Simulation summary

amorphous phase of In-Ga-Zn-O with 4:1:1 cation stoichiometry, Zn atom (bonded to 5 O; to 6 O without the defect; 3.80 Å from the defect) at an O vacancy (charge 0; the missing O was bonded to 4 In; nearest metals In at 1.7 Å, In at 1.9 Å, In at 2.4 Å, In at 2.7 Å and In at 3.5 Å) by HSE06 on r²SCAN geometries (remark: such values missed their lab check; a learned potential made the glass) → quadrupole coupling C_Q of ⁶⁷Zn 14.2 MHz
a-In-Zn-O (cation ratio In:Zn = 1:3), Zn atom (bonded to 4 O; 3.29 Å from the defect) at interstitial H (charge -1; as H on metal; nearest metals Zn at 1.7 Å, Zn at 1.8 Å, In at 2.7 Å, Zn at 2.7 Å and Zn at 2.9 Å) by LAK on r²SCAN geometries (remark: such values missed their lab check; a learned potential made the glass; usually not the lowest form at this charge) → quadrupole coupling C_Q of ⁶⁷Zn -16.5 MHz
amorphous phase of In-Ga-Zn-O with 1:1:4 cation stoichiometry, Zn atom (bonded to 4 O; 3.75 Å from the defect) at interstitial H (charge -1; as H on metal; nearest metals Ga at 1.5 Å, Ga at 2.3 Å, Zn at 2.5 Å, Zn at 3.0 Å and Ga at 3.1 Å) by LAK on r²SCAN geometries (remark: such values missed their lab check; a learned potential made the glass; usually not the lowest form at this charge) → quadrupole coupling C_Q of ⁶⁷Zn 13.3 MHz
InGaZnO<sub>4</sub> in the amorphous state, Zn atom (bonded to 5 O; 2.70 Å from the defect) at interstitial H (charge +1; as a hydroxyl; nearest metals Ga at 2.4 Å, Zn at 2.5 Å, Zn at 2.7 Å, Zn at 2.8 Å and Ga at 2.9 Å) by LAK on r²SCAN geometries (remark: such values missed their lab check; a learned potential made the glass; includes a lasting rearrangement of the glass) → quadrupole coupling C_Q of ⁶⁷Zn -18.1 MHz
a-Ga-Zn-O (cation ratio Ga:Zn = 1:2), Zn atom (bonded to 4 O; 3.08 Å from the defect) at an O vacancy (charge +2; the missing O was bonded to 1 Ga and 3 Zn; nearest metals Ga at 2.1 Å, Zn at 2.2 Å, Zn at 2.4 Å, Zn at 3.1 Å and Zn at 3.1 Å) by LAK on r²SCAN geometries (remark: such values missed their lab check; a learned potential made the glass) → quadrupole coupling C_Q of ⁶⁷Zn -24.6 MHz
amorphous In-Ga-Zn oxide (In:Ga:Zn = 2:1:3), Zn atom (bonded to 5 O; to 6 O without the defect; 2.51 Å from the defect) at an O vacancy (charge +2; the missing O was bonded to 2 In and 2 Zn; nearest metals Zn at 2.5 Å, Zn at 2.5 Å, In at 2.5 Å, In at 3.0 Å and Zn at 3.1 Å) by r2SCAN meta-GGA (remark: such values missed their lab check; a learned potential made the glass) → quadrupole coupling C_Q of ⁶⁷Zn 20.9 MHz, field-gradient asymmetry η 0.51
amorphous Ga-Zn oxide (Ga:Zn = 1:5), Zn atom (bonded to 4 O; 3.52 Å from the defect) at interstitial H (charge +1; as a hydroxyl; nearest metals Ga at 2.3 Å, Zn at 2.6 Å, Ga at 2.7 Å, Zn at 2.9 Å and Zn at 3.1 Å) by HSE06 on r²SCAN geometries (remark: such values missed their lab check; a learned potential made the glass) → quadrupole coupling C_Q of ⁶⁷Zn 27.5 MHz
a-Ga-Zn-O (cation ratio Ga:Zn = 1:1), Zn atom (bonded to 4 O; 3.88 Å from the defect) at interstitial H (charge +1; as a hydroxyl; nearest metals Ga at 2.4 Å, Ga at 2.4 Å, Ga at 2.9 Å, Ga at 3.1 Å and Ga at 3.7 Å) by HSE06 on r²SCAN geometries (remark: such values missed their lab check; a learned potential made the glass) → quadrupole coupling C_Q of ⁶⁷Zn -31.0 MHz
amorphous phase of In-Ga-Zn-O with 4:2:3 cation stoichiometry, Zn atom (bonded to 4 O; 3.57 Å from the defect) at interstitial H (charge +1; as a hydroxyl; nearest metals Ga at 2.4 Å, Zn at 2.5 Å, In at 2.5 Å, Zn at 2.7 Å and In at 2.7 Å) by LAK on r²SCAN geometries (remark: such values missed their lab check; a learned potential made the glass) → quadrupole coupling C_Q of ⁶⁷Zn 32.0 MHz
a-In-Zn-O (cation ratio In:Zn = 1:2), Zn atom (neighbours O at 1.89, 1.96 and 1.99 Å; H at 1.76 Å; nearest metal Zn at 2.86 Å; 1.76 Å from the defect) at an O vacancy holding one H (charge +1; as H on metal; the missing O was bonded to 1 In and 2 Zn; nearest metals Zn at 1.9 Å, In at 2.0 Å, Zn at 2.0 Å, In at 3.2 Å and Zn at 3.3 Å) by r2SCAN meta-GGA (remark: such values missed their lab check; a learned potential made the glass) → quadrupole coupling C_Q of ⁶⁷Zn 17.8 MHz, field-gradient asymmetry η 0.42
amorphous phase of In-Ga-Zn-O with 5:1:6 cation stoichiometry, Zn atom (bonded to 4 O; 2.53 Å from the defect) at interstitial H (charge +1; as a hydroxyl; nearest metals Zn at 2.4 Å, Zn at 2.5 Å, In at 2.5 Å, Zn at 2.5 Å and Ga at 2.6 Å) by HSE06 on r²SCAN geometries (remark: such values missed their lab check; a learned potential made the glass; the sign means little, as η is near 1) → quadrupole coupling C_Q of ⁶⁷Zn 9.3 MHz
amorphous phase of In-Ga-Zn-O with 2:1:2 cation stoichiometry, Zn atom (bonded to 4 O at 1.94 to 2.11 Å), sample 3, generated by quenching, no defect introduced by LAK on r²SCAN geometries (remark: such values missed their lab check; a learned potential made the glass) → quadrupole coupling C_Q of ⁶⁷Zn -23.0 MHz